{"formula": "bare β-Si3N4(0001)", "case": "band of the C-H stretch of CH3 bonded to two Si (the 3rd highest in wavenumber of 3 such; one mode per cell) at the reacting site after the step SiMe3(NMe2) → SiMe3* + NMe2*, 1.5 nm² cell", "xc": "DFT-PBEsol", "remark": "such values missed their lab check in r2SCAN+rVV10; the product may have lower forms", "ω_harm [cm^-1]": 2115}
{"formula": "α-cristobalite SiO2(101) with 4.9 single silanols per nm²", "case": "band of the O-H stretch of hydrogen-bonded OH bonded to Hf and Si (one mode per cell) at the reacting site before the step O-HfI3* + H2O → O-HfI2(OH)* + HI (earlier: HfI4 binds at O-H and loses I as HI), 1.6 nm² cell", "xc": "r²SCAN+rVV10", "mean bond length ⟨r⟩ of the stretching bonds [Å]": 0.980, "longitudinal Cartesian force constant between the bonded atoms [eV/Å²]": 41.9, "H···O hydrogen-bond length [Å]": 2.10}
{"formula": "orthorhombic IrSi (iridium monosilicide)", "sg": "#62", "case": "Sb substituting for Ir, rich limits set by the pure elements or spontaneous vacancies, ignoring other compounds", "xc": "DFT-r2SCAN", "remark": "not checked against measurements", "dissolution energy of Sb from bulk Sb (Ir-rich) [eV]": 3.16, "dissolution energy of Sb from bulk Sb (Si-rich) [eV]": 1.70}
{"formula": "cleavage of HCOOH* into CHOH* and O* on the (111) face of iridium predosed with 2.5 Me-amd per square nanometre", "case": "1.61 nm² cell, Me-amd: N,N'-dimethylacetamidinate", "xc": "RPBE//rev-vdW-DF2", "remark": "it binds differently on the clean surface; the clean surface's cell may differ in width", "difference in gas-referenced transition-state energy between the covered and clean surfaces (covered − clean) [eV]": 0.31}
{"formula": "gaseous Al(NEtMe2)", "case": "name: (ethyldimethylamine)aluminium", "xc": "binary-encounter-Bethe (BEB) theory on Hartree-Fock orbitals with an ωB97M-V threshold", "remark": "this method missed its lab check", "peak total electron-impact ionisation cross-section [Å²]": 18.2}
{"formula": "one Cl atom on free-standing monolayer h-BN, four-atom hole around one B (that B and its three neighbours removed)", "xc": "transition-state theory on HSE06-D3(BJ) on r²SCAN+rVV10 geometries", "remark": "not checked against measurements; bonds of the sheet break open; only between two bound sites, not for getting free; leaving the opening costs more; rough, by a factor of ten or more; no tunnelling", "log10 of the rate constant in s⁻¹ for crossing the barrier through the sheet from the landing site at 25 °C": -2.2, "log10 of the rate constant in s⁻¹ for crossing the barrier through the sheet from the landing site at 400 °C": 5.7}
{"formula": "I41/amd TiO2 (anatase) as a freestanding (101) slab 6 cation layers thick", "case": "2×1 cell, bare, doped with 1 Y for Ti and 1 interstitial H per 39 Å² cell, dopants in the outermost cation layer", "xc": "one-shot HSE06 on r²SCAN+rVV10 orbitals and geometries", "remark": "not checked against measurements; the k-mesh can miss a band edge", "ionization energy of the surface near the dopants [eV]": 6.87, "IE (face away from the dopants) [eV]": 8.37}
{"formula": "SiO2/4H-SiC structure with polar interfaces", "case": "C atom (bonded to 4 Si at 1.75 to 1.88 Å; 2.5 Å from the defect's centre; 1.6 Å into the 4H-SiC from the interface at the Si face (0001) of 4H-SiC) at a C dangling bond (backed by three Si, a C adatom over a second-layer C) with N in place of the C (charge 0; 0.3 Å into the amorphous SiO2 from the interface at the Si face (0001) of 4H-SiC) in a stack", "xc": "r²SCAN ΔSCF on HSE06 geometries", "remark": "atoms' shifts narrowly missed their lab check; one small model of the interface; atoms move off their sites", "C 1s core-level shift relative to the same atom in the defect-free structure [eV]": 1.09}
{"formula": "paratellurite (tellurium(IV) oxide)", "case": "Pt substituting for Te", "xc": "r²SCAN with HSE06 band edges", "remark": "such peaks were too low in GaN", "vertical emission energy for radiative electron capture by the -1 state [eV]": 1.19}
{"formula": "aqueous wet-etch step in which water, with help from NH3, breaks the Si-O bond of the low-k OSG model Si(CH3)2(OH)-OSiH3", "case": "3 further explicit waters, etchant at 1 mol/L, associative path", "xc": "B3LYP-D4/C-PCM", "remark": "this method missed its lab check", "G(top) − G(bottom) at 25 °C for the two points that set the ωB97M-V barrier [kJ mol⁻¹]": 89.2}
{"formula": "thermal atomic layer deposition of RuAl on Al-terminated RuAl(100) using RuCl4 followed by Al(CH3CH(CH2)CH3)3", "case": "doses: 10 Pa for 2 s then 100 Pa for 10 s, with 5 s purges", "xc": "a mean-field microkinetic model on optB88-vdW//rev-vdW-DF2 (worse than guessing on published processes)", "remark": "this model missed its lab check; growth from the precursor alone may be false; no growth of RuAl; that may be false, as this functional puts deposition too far uphill; the co-reactant alone keeps depositing its own metal", "net areal density of Al atoms added per cycle at 100 °C [atoms/nm²]": 0.00, "net areal density of Ru atoms added per cycle at 100 °C [atoms/nm²]": 0.00, "net areal density of Al atoms added per cycle at 200 °C [atoms/nm²]": 0.00, "net areal density of Ru atoms added per cycle at 200 °C [atoms/nm²]": 0.013}
{"formula": "4H-carborundum", "case": "complex of a F interstitial and a native C interstitial, 4H polytype, charge -2, Cs symmetry, local vibrational mode: the only one found about its light atoms, mainly a stretch of C-C", "xc": "RPBE at r²SCAN's lattice", "remark": "further local modes may be missing", "harmonic vibrational wavenumber [cm^-1]": 1267}
{"formula": "planar-constrained hexagonal h-AlN with 4.17% of the cations replaced by Sr and 4.17% by Si", "case": "stress-free, one quasi-random Al44Sr2Si2N48 cell", "xc": "r²SCAN+rVV10", "crystal volume per cation-sublattice site [Å^3]": 20.07, "c-to-a ratio": 1.266}
{"formula": "AsH3 on the fully Si–H terminated Si(110) surface", "case": "coverage 0.80 per nm², intact", "xc": "HSE06-D3//r²SCAN+rVV10", "remark": "not checked against measurements", "binding energy to the surface (negative if bound) [eV]": -0.22}
{"formula": "O2(ad) → 2 O(ad) on the MeCp-precovered Rh(211) surface, 1.7 MeCp per nm²", "case": "1.78 nm² cell", "xc": "harmonic transition-state theory on rev-vdW-DF2", "remark": "this method missed its lab check on clean surfaces' barriers; the layer has a lower arrangement that the search missed; counts from the reactant's rearranged layer; the top may be too high, as its layer is in a higher form than the reactant's", "log10 of the reverse rate coefficient in s⁻¹ per surface site at 300 °C, for unit coverages of the reacting species": -8.4}
{"formula": "gaseous RhCp(C2Me2)", "case": "name: (2-butyne)(cyclopentadienyl)rhodium", "xc": "binary-encounter-Bethe (BEB) theory on Hartree-Fock orbitals with an ωB97M-V threshold", "remark": "not checked against measurements", "Maxwellian electron-impact ionization rate coefficient at T_e = 2 eV [m³/s]": 1.3e-15}